- gaseous AlH(OSiMe3), name: hydrido(trimethylsiloxo)aluminium: binary-encounter-Bethe (BEB) theory on Hartree-Fock orbitals with an ωB97M-V threshold (remark: not checked against measurements) total electron-impact ionization cross section at 8 eV 0.109 Å², total electron-impact ionization cross section at 10 eV 0.536 Å², total electron-impact ionization cross section at 12 eV 1.01 Å², total electron-impact ionization cross section at 15 eV 2.41 Å², total electron-impact ionization cross section at 20 eV 6.32 Å², total electron-impact ionization cross section at 30 eV 11.6 Å²
- noncentrosymmetric orthorhombic Pca2₁ polymorph of HfO$_2$, single-domain (101) epitaxial film at +2% in-plane biaxial strain, 1 ∥ long axis, 3 ∥ polarization defined relative to the fluorite phase: DFT-PBEsol (remark: not checked against measurements) elastic constant C44 83 GPa, elastic constant C55 74 GPa, elastic constant C66 116 GPa
- TiO$_2$/GeO$_2$ superlattice (rutile phase, (101) stacking), bilayer period of 1 + 1 cation planes, zero-stress P21/c phase, directions indexed as in ideal rutile: DFT (LDA) (remark: the same calculation in PBEsol on the r2SCAN+rVV10 structure missed its lab check) optical permittivity along a 5.89, optical permittivity along b 5.90, optical permittivity along c 6.68
- free pair of neutral tin and tantalum atoms, lowest-energy state found, with respect to the isolated atoms: scalar-relativistic r2SCAN (remark: not checked against measurements) interaction energy (0.4 Å apart) 8075.2 eV, interaction energy (0.45 Å apart) 5561.7 eV, interaction energy (0.5 Å apart) 3944.6 eV, interaction energy (0.6 Å apart) 2140.7 eV, interaction energy (0.7 Å apart) 1224.5 eV, interaction energy (0.8 Å apart) 718.9 eV
- initially bare W(110), then modified (added F: 3.5 per nm²), recoil ejection of F from the surface, kick along the outward normal to the F atom, which has 2 F-W bonds to the surface and is outermost, 0.85 nm² cell at 0 K, one trajectory after a recoil of 5.498 eV: r2SCAN molecular dynamics magnetic moment within the F's atomic spheres (at 7.44 fs) 0.00 μB, magnetic moment within the F's atomic spheres (at 16.12 fs) 0.00 μB, magnetic moment within the F's atomic spheres (at 24.89 fs) 0.00 μB, magnetic moment within the F's atomic spheres (at 37.8 fs) 0.00 μB, magnetic moment within the F's atomic spheres (at 53.1 fs) 0.44 μB, magnetic moment within the F's atomic spheres (at 67.26 fs) 0.50 μB
- the gas-phase reaction AsH2(NMe2) → AsH3 + MeN=CH2: transition-state theory on r2SCAN-D4//PBE0-D3(BJ) (remark: not checked against measurements) log10 of the high-pressure rate constant in s⁻¹ (200 °C) -21.8, log10 of the high-pressure rate constant in s⁻¹ (300 °C) -15.7, log10 of the high-pressure rate constant in s⁻¹ (400 °C) -11.3
- amorphous InGaZnO4, O atom (neighbours In at 2.08 Å (which has 5 O), In at 2.08 Å (5 O), In at 2.18 Å (5 O); 2.66 Å from the defect) at an O vacancy (charge +1; the missing O was bonded to 2 In and 2 Zn; nearest metals Zn at 1.9 Å, In at 2.1 Å, In at 2.4 Å, Ga at 3.0 Å and Zn at 3.4 Å): DFT-r2SCAN (remark: a learned potential made the glass; it may ionize in a larger cell; this form is never the stable one in HSE06) net s spin on the atom (in its PAW sphere) 0.005 electrons, net p spin on the atom (in its PAW sphere) 0.038 electrons
- non-crystalline Si$_3$N$_4$ with 4.3 surface NH$_2$ and 4.3 surface NH per square nanometer, (cyclopentadienyl)tris(dimethylamido)hafnium adsorbed on a full inhibitor layer of butanal (bound by butanal → C4H8O*; 0.9 per nm²), surface cell area 1.16 nm², p = 10 Pa: transition-state theory on rev-vdW-DF2//r2SCAN+rVV10 (remark: not checked against measurements; one patch of a glass that a learned potential made; the slab has a lower form; with estimated vibrations) log10 of the equilibrium fractional coverage by the intact molecule, ignoring reactions (250 °C) -6.6